## overall reaction TiI4(g) + 4 SiH4(g) = TiSi2(s) + 2 SiI2(g) + 8 H2(g)
RPBE//rev-vdW-DF2 results
remark: this method missed its lab check, putting depositions too far uphill
electronic reaction energy: 2.75 eV
reaction free energy with each gas at 1 bar (200 °C): -0.34 eV
reaction free energy with each gas at 1 bar (300 °C): -0.91 eV
reaction free energy with each gas at 1 bar (400 °C): -1.51 eV

## gaseous AlEt3, name: triethylaluminium
ωB97M-V without VV10//ωB97X-D3(BJ) results
dipole moment: 0.01 D

## H-transfer step from adsorbed CH3CH2CH to the Rh(211) surface, CH3CH2CH* → CH3CH2C* + H*
RPBE//rev-vdW-DF2 results
remark: not checked against measurements
reaction energy (each species adsorbed separately): -0.48 eV

## dissociative ionization of gas-phase PO2H by electron impact to give P(O)H⁺ + O + 2e⁻
r²SCAN-D4//ωB97X-D3(BJ) results
remark: not checked against measurements
thermochemical threshold energy at 0 K: 16.10 eV

## reaction Ru(EtCp)(dmpd)* → Ru(dmpd)* + (EtCp)* on Ru(0001), dmpd: 2,4-dimethylpentadienyl
optB88-vdW//rev-vdW-DF2 results
remark: the same calculation in rev-vdW-DF2 missed its lab check; a lower path, on which other bonds change too, may exist; DFT didn't follow the whole path; the saddle is mainly another motion than the bond's breaking
energy of the transition state relative to the gas-phase reactant: -0.52 eV

## a free-standing (112) film of 8 cation layers cut from tetragonal (P42/nmc) HfO2, indexed on a 3.6 × 3.6 × 5.2 Å cell, with 4 H2O taken up on each face per 36 Å² cell
r²SCAN on r²SCAN+rVV10 geometries results
remark: not checked against measurements
energy of the crystal that it was cut from relative to the bulk monoclinic (P21/c) phase: 147.5 meV per cation

## m-zirconia, aluminum at the zirconium position, q = -1, defect density 1×10²⁰ cm⁻³, without phonon-carrier scattering, orientational average
PBEsol (partly with r²SCAN force constants) + T-matrix and Boltzmann transport results
remark: the same calculation in r2SCAN missed its lab check on dopants that give free carriers; the host's anharmonic force constants fit less well than usual
lattice thermal conductivity at 300 K (with only the defect's mass change): 10.4 W/(m K)

## bare (100) face of TiN vs. amorphous SiO2 with 4.1 OH per nm², initial uptake of bis(ethylbenzene)molybdenum after the inhibitor trimethoxy(propyl)silane (100 Pa; a layer with a one-molecule gap in each cell wherever it stays), at 10 Pa precursor
transition-state theory on r²SCAN+rVV10 (no better than guessing on published processes) results
remark: this method missed its lab check on sticking probabilities; first steps on ideal surfaces, not a film's selectivity; one patch of a glass that a learned potential made; the limits are for a further step that takes 1 s or no time; the slab has a lower form; this approach missed its lab check on selectivity; uptake on SiO2 is rough; uptake on TiN(100) may be too high
lower limit of log10 of the uptake rate on TiN(100) over that on SiO2 (150 °C): -1.8
lower limit of log10 of the uptake rate on TiN(100) over that on SiO2 (250 °C): 1.5
lower limit of log10 of the uptake rate on TiN(100) over that on SiO2 (350 °C): 1.3
upper limit of log10 of the uptake rate on TiN(100) over that on SiO2 (150 °C): -0.4
upper limit of log10 of the uptake rate on TiN(100) over that on SiO2 (250 °C): 5.4
upper limit of log10 of the uptake rate on TiN(100) over that on SiO2 (350 °C): 6.7

## diamond cubic silicon (space group Fd-3m, cubic), substitutional nitrogen dopant adjacent to the carbon interstitial, charge -1, C1 symmetry, local vibrational mode: the 5th highest of 5
r2SCAN results
share of the mode's kinetic energy (on the defect's C): 0.75
share of the mode's kinetic energy (on a Si 2.00 Å from the defect's C, the higher in share of 2 such): 0.11
share of the mode's kinetic energy (on a Si 1.75 Å from the defect's N): 0.03
share of the mode's kinetic energy (on a Si 1.96 Å from the defect's C): 0.03
share of the mode's kinetic energy (on a Si 2.00 Å from the defect's C, the lower in share of 2 such): 0.03
angle of the motion from a ⟨110⟩ direction (for the defect's C): 16 degrees

## O vacancy holding one H in amorphous In-Ga oxide (In:Ga = 3:1), mean over 6 sites in a 3 In + 1 Ga environment
HSE06 results
remark: a learned potential made the glass; not checked against measurements; the RPA puts such levels lower in energy; leaves out sites that trap nothing; some of its traps are shallow in r2SCAN, and may ionise in a larger cell
transition level below conduction band (+1/-1): -0.85 eV
transition level below conduction band (+1/-1, after any downhill hop at each charge): -1.23 eV

## a-In–Ga–Zn–O with cation ratio In:Ga:Zn = 1:3:6, O atom (neighbours Ga at 1.81 Å (which has 3 O), Ga at 1.83 Å (3 O), Zn at 2.04 Å (4 O); 2.63 Å from the defect) at an O vacancy holding one H (charge 0; as H on metal; the missing O was bonded to 1 Ga and 3 Zn; nearest metals Ga at 1.8 Å, Zn at 1.9 Å, Zn at 2.2 Å, Zn at 2.7 Å and Zn at 3.3 Å)
LAK on r²SCAN geometries results
remark: a learned potential made the glass; this form is never the stable one in HSE06
net s spin on the atom (in its PAW sphere): 0.004 electrons
net p spin on the atom (in its PAW sphere): 0.060 electrons

## wurtzite GaN with Yb on 16.7% of the cation sites, stress-free, one quasi-random Ga40Yb8N48 cell
r²SCAN+rVV10 results
density: 6.916 g/cm³
effective polar phonon frequency (perpendicular to c): 528 cm-1
effective polar phonon frequency (along c): 478 cm-1

## Pt (space group Fm-3m), O migration by the interstitial mechanism, path: the lowest for long-range travel
RPBE results
migration barrier: 1.45 eV

## SiO2 on the basal planes of 4H-SiC, Si atom (bonded to 1 O at 1.61 Å and 3 C at 1.84 to 1.98 Å; 2.2 Å from the defect's centre; 0.2 Å into the 4H-SiC from the interface at the C face (000-1) of 4H-SiC) at interstitial C (charge +2; 2.3 Å into the 4H-SiC from the interface at the C face (000-1) of 4H-SiC) in a stack
HSE06 ΔSCF results
remark: atoms' shifts narrowly missed their lab check; one small model of the interface; the frozen core made Si's shifts 12% too large in test molecules
core-level Si 2p binding-energy shift (relative to the mean line inside the 4H-SiC without the defect): 2.13 eV

## polar orthorhombic (Pca2_1) Hf0.5Zr0.5O2, Al on 3.12% of cation sites, Y on 3.12% of cation sites, compensating O vacancies on 1.56% of O sites, σ = 0, single SQS configuration, Hf15Zr15AlYO63
r²SCAN+rVV10 results
mean Bader charge of Al: 2.58 e
mean Bader charge of Hf: 2.73 e
mean Bader charge of Zr: 2.69 e
mean Bader charge of Y: 2.25 e
mean Bader charge of O: -1.37 e

## gas-phase reaction Ag(iPr-fmd) → Ag + iPr-fmd, iPr-fmd: N,N'-diisopropylformamidinato
ωB97M-V//PBE0-D3(BJ) results
remark: not checked against measurements
bond dissociation enthalpy at 298 K: 213.2 kJ/mol
Gibbs energy of reaction at 298 K and 1 bar: 171 kJ/mol
Gibbs energy of reaction at 500 K and 1 bar: 141 kJ/mol
Gibbs energy of reaction at 700 K and 1 bar: 111 kJ/mol